{"compound": "fluorinated monoclinic ZrO2(-111) surface at a F coverage of 18.0 nm⁻²", "system": "reaction Zr* + 4 F* + 4 Zn(C2H5)2(g) → Zr vacancy + Zr(C2H5)4(g) + 4 ZnF(C2H5)(g) at a top Zr atom (originally bonded to 6 F; already out on the surface, 6.4 Å from its lattice site), 1.33 nm² cell of a rebuilt version of the surface", "method": "rev-vdW-DF2//r²SCAN+rVV10", "remark": "r2SCAN+rVV10 missed its lab check on which materials etch; the surface has many rebuilt forms, and lower ones may exist; the surface is metastable, as it has a lower form", "overall ΔE per removed atom [eV]": 7.03}
{"compound": "a-ZrF4", "system": "reaction Zr* + 4 F* + 3 Sn(acac)2(g) → Zr vacancy + ZrF(acac)3(g) + 3 SnF(acac)(g) at a top Zr atom (originally bonded to 6 F), lateral cell area of 1.39 nm²", "method": "RPBE//r²SCAN+rVV10", "remark": "r2SCAN+rVV10 missed its lab check on which materials etch; one site of one small amorphous model", "overall ΔE per removed atom [eV]": 0.70}
{"compound": "Cl-terminated (-111) surface of monoclinic HfO2 with 9.2 Cl atoms per nm²", "system": "reaction Hf* + 4 Cl* + 2 NH3(g) → Hf vacancy + HfCl2(NH2)2(g) + 2 HCl(g) at a top Hf atom (originally bonded to 4 O and 3 Cl), lateral cell area of 1.31 nm²", "method": "rev-vdW-DF2//r²SCAN+rVV10", "remark": "r2SCAN+rVV10 missed its lab check on which materials etch; includes the strain of a crowded layer; may include a rearrangement of the surface", "overall ΔE per removed atom [eV]": 2.62}
{"compound": "NiF2(110) slab", "system": "reaction Ni* + 2 F* + NH3(g) → Ni vacancy + NiF2(NH3)(g) at a top Ni atom (originally bonded to 5 F), lateral cell area of 1.20 nm²", "method": "RPBE//r²SCAN+rVV10", "remark": "not checked against measurements", "overall ΔE per removed atom [eV]": 1.84}
{"compound": "AgCl(100) slab", "system": "reaction Ag* + Cl* + CH3OH(g) → Ag vacancy + Ag(OCH3)(g) + HCl(g) at a top Ag atom (originally bonded to 4 Cl), lateral cell area of 1.81 nm²", "method": "HSE06-D3(BJ)//r²SCAN+rVV10", "remark": "r2SCAN+rVV10 missed its lab check on which materials etch; the whole slab distorted, so it may not be the real surface", "overall ΔE per removed atom [eV]": 4.55}
{"compound": "α-PdCl2(110)", "system": "reaction Pd* + 2 Cl* + C2H6(g) → Pd vacancy + PdCl(C2H5)(g) + HCl(g) at a top Pd atom (originally bonded to 4 Cl), 1.55 nm² cell", "method": "RPBE//r²SCAN+rVV10", "remark": "r2SCAN+rVV10 missed its lab check on which materials etch", "overall ΔE per removed atom [eV]": 2.43}
{"compound": "solid MnCl2", "space_group": "R-3m", "system": "etch reaction MnCl2(s) + HBr(g) → MnClBr(g) + HCl(g)", "method": "ωB97M-V//r²SCAN+rVV10", "remark": "only r2SCAN+rVV10 has a lab check's verdict", "overall ΔE per removed atom [eV]": 2.35}
{"compound": "solid SnF4", "space_group": "I4/mmm", "system": "etch reaction SnF4(s) + 3 H2O(g) → SnF(OH)3(g) + 3 HF(g)", "method": "HSE06-D3(BJ)//r²SCAN+rVV10", "remark": "only r2SCAN+rVV10 has a lab check's verdict", "overall ΔE per removed atom [eV]": 2.42}
{"compound": "solid Cu2O", "space_group": "Pn-3m", "system": "etch reaction 1/2 Cu2O(s) + HCl(g) + 2 PMe3(g) → CuCl(PMe3)2(g) + 0.5 H2O(g)", "method": "r²SCAN+rVV10", "overall ΔE per removed atom [eV]": -1.65}
{"compound": "fluorinated bixbyite Y2O3(111) with 3.1 F/nm²", "system": "reaction Y* + 3 F* + SiI4(g) → Y vacancy + YF2I(g) + SiFI3(g) at a top Y atom (originally bonded to 3 O and 3 F), lateral cell area of 1.94 nm²", "method": "ωB97M-V//r²SCAN+rVV10", "remark": "r2SCAN+rVV10 missed its lab check on which materials etch", "overall ΔE per removed atom [eV]": 8.45}
{"compound": "CuCl(110)", "system": "reaction Cu* + Cl* + H2O(g) → Cu vacancy + Cu(OH)(g) + HCl(g) at a top Cu atom (originally bonded to 3 Cl), 1.60 nm² cell", "method": "rev-vdW-DF2//r²SCAN+rVV10", "remark": "r2SCAN+rVV10 missed its lab check on which materials etch; the whole slab distorted, so it may not be the real surface", "overall ΔE per removed atom [eV]": 3.72}
{"compound": "solid NiO", "space_group": "Fm-3m", "system": "etch reaction NiO(s) + 2 HCl(g) + pyridine(g) → NiCl2(py)(g) + H2O(g) (py = pyridine)", "method": "HSE06-D3(BJ)//r²SCAN+rVV10", "remark": "only r2SCAN+rVV10 has a lab check's verdict", "overall ΔE per removed atom [eV]": -0.51}
{"compound": "clean CoO(100) surface", "system": "reaction Co* + 2 CH3COOH(g) → Co vacancy holding 2 H + Co(CH3COO)2(g) at a top Co atom (originally bonded to 5 O), lateral cell area of 1.42 nm²", "method": "RPBE//r²SCAN+rVV10", "remark": "r2SCAN+rVV10 missed its lab check on which materials etch; a structure isn't fully relaxed; another spin state is close in energy", "overall ΔE per removed atom [eV]": -0.06}
{"compound": "solid GaF3", "space_group": "R-3c", "system": "etch reaction GaF3(s) + PEt3(g) → GaF3(PEt3)(g)", "method": "RPBE//r²SCAN+rVV10", "remark": "only r2SCAN+rVV10 has a lab check's verdict", "overall ΔE per removed atom [eV]": -0.31}
{"compound": "solid MgCl2", "space_group": "R-3m", "system": "etch reaction MgCl2(s) + 2 CNCH3(g) → MgCl2(CNCH3)2(g)", "method": "r²SCAN+rVV10", "overall ΔE per removed atom [eV]": 0.76}
{"compound": "α-Al2O3 (0001), clean surface", "system": "reaction Al* + 3 CH3SH(g) → Al vacancy holding 3 H + Al(SCH3)3(g) at a top Al atom (originally bonded to 3 O), lateral cell area of 1.37 nm²", "method": "RPBE//r²SCAN+rVV10", "remark": "r2SCAN+rVV10 missed its lab check on which materials etch", "overall ΔE per removed atom [eV]": 0.37}